{"compound": "gas-phase reaction ScCp3 + H2O → ScCp2(OH) + CpH", "method": "ωB97M-V//PBE0-D3(BJ)", "remark": "not checked against measurements", "reaction enthalpy at 298 K [kJ/mol]": -35.0, "reaction Gibbs free energy at 298 K and 1 bar [kJ/mol]": -53, "reaction Gibbs free energy at 500 K and 1 bar [kJ/mol]": -65, "reaction Gibbs free energy at 700 K and 1 bar [kJ/mol]": -76}
{"compound": "gas-phase reaction Y(iBu)3 → YH(iBu)2 + Me2C=CH2", "method": "ωB97M-V//PBE0-D3(BJ)", "remark": "not checked against measurements", "reaction enthalpy at 298 K [kJ/mol]": 96.7, "reaction Gibbs free energy at 298 K and 1 bar [kJ/mol]": 44, "reaction Gibbs free energy at 500 K and 1 bar [kJ/mol]": 6, "reaction Gibbs free energy at 700 K and 1 bar [kJ/mol]": -34}
{"compound": "gas-phase ligand exchange Si(CH3)3(N(CH3)2) + Si2H6 → SiH(CH3)3 + CH3N(CH3)SiH2SiH3", "method": "ωB97M-V//ωB97X-D3(BJ)", "remark": "not checked against measurements", "enthalpy of reaction at 298 K [kJ/mol]": 16.9, "ΔG_rxn (100 °C, 1 bar) [kJ/mol]": 11.7, "ΔG_rxn (200 °C, 1 bar) [kJ/mol]": 10.5, "ΔG_rxn (300 °C, 1 bar) [kJ/mol]": 9.3, "ΔG_rxn (400 °C, 1 bar) [kJ/mol]": 8.2}
{"compound": "gas-phase reaction Rh(EtCp)(cod) → Rh(CH3)(cod) + cyclo[C(CH2)CHCHCHCH]", "system": "cod: 1,5-cyclooctadiene", "method": "r2SCAN-D4//PBE0-D3(BJ)", "remark": "not checked against measurements", "reaction enthalpy at 298 K [kJ/mol]": 305.3}
{"compound": "the gas-phase ligand exchange Ir(EtCp)(chd) + Al(CH3)3 → Ir(CH3)(chd) + Al(EtCp)(CH3)2", "system": "chd: 1,3-cyclohexadiene", "method": "PBE0-D3(BJ)//ωB97X-D3(BJ)", "remark": "not checked against measurements", "enthalpy of reaction at 298 K [kJ/mol]": 176.6}
{"compound": "gas-phase reaction Zn(C2H5)(dmap) → ZnH(C2H5) + CH3N(CH3)CH2C(CH3)O", "system": "dmap: 1-dimethylamino-2-propoxide", "method": "r2SCAN+rVV10//PBE0-D3(BJ)", "remark": "not checked against measurements", "reaction enthalpy at 298 K [kJ/mol]": 155.1}
{"compound": "gas-phase reaction AlH2(NiPr2) → AlH3 + iPrN=CMe2", "method": "r2SCAN-D4//PBE0-D3(BJ)", "remark": "not checked against measurements", "reaction enthalpy at 298 K [kJ/mol]": 160.4}
{"compound": "gas-phase ligand-exchange reaction Ir(CH2CHCH2)(CO)3 + AlH3 → IrH(CO)3 + AlH2(CH2CHCH2)", "method": "r2SCAN-D4//ωB97X-D3(BJ)", "remark": "not checked against measurements", "enthalpy of reaction at 298 K [kJ/mol]": -16.6}
{"compound": "gas-phase reaction Mo((CH3)3CN)2Cl2 → Mo((CH3)3CN)Cl2 + (CH3)3CN", "method": "optB88-vdW//PBE0-D3(BJ)", "remark": "not checked against measurements; a species has a lower, rearranged form", "reaction enthalpy at 298 K [kJ/mol]": 474.4}
{"compound": "the gas-phase reaction Si2Cl6 + HF → SiFCl3 + SiHCl3", "method": "r2SCAN-D4//PBE0-D3(BJ)", "remark": "not checked against measurements", "reaction enthalpy at 298 K [kJ/mol]": -141.0}
{"compound": "gas-phase reaction Al(Me-amd)(C2H5)2 → Al(Me-amd) + CH3CH2CH2CH3", "system": "Me-amd: N,N'-dimethylacetamidinate", "method": "PBE0-D3(BJ)", "remark": "not checked against measurements", "reaction enthalpy at 298 K [kJ/mol]": 151.3, "ΔS at 298 K and 1 bar [J/(mol K)]": 164}
{"compound": "gas-phase reaction GaMe2(NHEt) → GaHMe2 + HN=CHMe", "method": "PBE0-D3(BJ)", "remark": "not checked against measurements", "reaction enthalpy at 298 K [kJ/mol]": 145.8, "reaction entropy change at 298 K, 1 bar [J/(mol K)]": 160}
{"compound": "gas-phase reaction TaEtF4 → TaHF4 + C2H4", "method": "ωB97M-V//PBE0-D3(BJ) in PySCF", "remark": "not checked against measurements", "reaction enthalpy at 298 K [kJ/mol]": 140.3}
{"compound": "protonolysis reaction TiCl4(g) + CH3OH(g) → Ti(CH3O)Cl3(g) + HCl(g)", "method": "r2SCAN-D4//ωB97X-D3(BJ)", "remark": "the same calculation in ωB97M-V missed its lab check on transition metals' reaction enthalpies", "enthalpy of reaction at 298 K [kJ/mol]": -17.6}
{"compound": "gas-phase reaction CH3CH2I → C2H5 + I", "method": "CCSD(T)//PBE0-D3(BJ)", "reaction enthalpy at 298 K [kJ/mol]": 231.8}
{"compound": "gas-phase ligand-exchange reaction TaF5 + AlH(CH3)2 → TaHF4 + Al(CH3)2F", "method": "PW6B95-D3(BJ)//ωB97X-D3(BJ)", "remark": "not checked against measurements", "enthalpy of reaction at 298 K [kJ/mol]": -26.0}
{"compound": "gas-phase reaction BH2OC(CH3)(CHC(CH3)(O)) → CH3C(O)CHCCH2 + BH2OH", "method": "optB88-vdW//PBE0-D3(BJ)", "remark": "not checked against measurements", "reaction enthalpy at 298 K [kJ/mol]": 199.7}
{"compound": "gas-phase reaction SbH2(vinyl) → SbH3 + C2H2", "method": "ωB97M-V//PBE0-D3(BJ)", "remark": "not checked against measurements", "reaction enthalpy at 298 K [kJ/mol]": 148.1, "reaction Gibbs free energy at 298 K and 1 bar [kJ/mol]": 110, "reaction Gibbs free energy at 500 K and 1 bar [kJ/mol]": 84, "reaction Gibbs free energy at 700 K and 1 bar [kJ/mol]": 57}
{"compound": "gas-phase reaction SiH3N(CH3)2 → SiH3NCH3 + CH3", "method": "RPBE//PBE0-D3(BJ)", "remark": "not checked against measurements", "reaction enthalpy at 298 K [kJ/mol]": 304.2}
{"compound": "gas-phase reaction ZnMe(nBu) → ZnHMe + C4H8", "system": "C4H8: 1-butene", "method": "CCSD(T)//PBE0-D3(BJ)", "remark": "not checked against measurements", "reaction enthalpy at 298 K [kJ/mol]": 102.1}
{"compound": "gas-phase reaction Ge(NEtMe)4 + H2S → Ge(NEtMe)3(SH) + HNEtMe", "method": "r2SCAN-D4//PBE0-D3(BJ)", "remark": "not checked against measurements", "reaction enthalpy at 298 K [kJ/mol]": -35.1}
{"compound": "gas-phase reaction Al(CH3)2Cp → AlCp + C2H6", "method": "optB88-vdW//PBE0-D3(BJ)", "remark": "not checked against measurements", "reaction enthalpy at 298 K [kJ/mol]": 42.1}
{"compound": "the gas-phase reaction SiH2(NEt2)2 + H2O → SiH(NEt2)2(OH) + H2", "method": "PBE0-D3(BJ)", "reaction enthalpy at 298 K [kJ/mol]": -94.2, "reaction entropy change at 298 K, 1 bar [J/(mol K)]": -34}
{"compound": "gas-phase reaction TiCl3 → TiCl2 + Cl", "method": "r2SCAN+rVV10//PBE0-D3(BJ)", "reaction enthalpy at 298 K [kJ/mol]": 456.3}